Computed values

| crystal | space group | case | method | remark | result |
|---|---|---|---|---|---|
| ordered HfSSe0.5Te0.5 | Pm | 2D form, 1L | PET-OMat-S+D3(BJ) (machine-learned potential) | - | cleaving energy 0.4 J/m^2 |
| RbSnCl3 | Amm2 | - | PBEsol+D3 | doubtful: it includes the strain energy of another functional's geometry | E_form -1.5 eV per atom |
| Hg3S2Te | Cc | - | PBEsol | doubtful: two programs disagree under PBEsol | E_form -0.2 eV per atom |
| Sc4BiS2 | P21/m | - | HSE06 | - | near-Fermi-level density of states (DOS, window half-width ≈ 0.4 eV) 0.395 states/eV per atom |
| RuIr4Co3 | P4/mmm | (110) surface, 3.7 Å film | r2SCAN | - | E_vac − E_F 5.1 eV |
| AuCuIn4 | P4/mmm | (101) surface, 3.7 Å film | r2SCAN | - | near-Fermi-level density of states (DOS, window half-width ≈ 0.2 eV) 0.425 states/eV per atom |
| La8Sb2SeS5 | Fmmm | - | N12 | - | near-Fermi-level density of states (DOS, window half-width ≈ 0.4 eV) 0.830 states/eV per atom |
| Zr2BN (001) | Cmcm | 12.7 Å thin film | r2SCAN | - | near-Fermi-level density of states (DOS, window half-width ≈ 0.2 eV) 0.343 states/eV per atom |
| Zr2ZnN | R-3m | - | PET-OMat-S (machine-learned potential) | - | V/N 16 Å³ per atom |
| MoPtPd | - | (110)-oriented film, approximately 11 Å thick, indexed in the ordered unit cell, with Ag on the outermost Pd sites | SG4 | - | calculated VBM–CBM gap 0.0 eV |
| V3CrMn (001) | Cmcm | 4.0 Å thin film | HSE06 | - | calculated VBM–CBM gap 0.0 eV |
| ScCuGa2 | Cmcm | Cu-site Pt, 1 of 8 replaced | PET-OMAD-S (machine-learned potential) | - | energy of substitution -1.6 eV |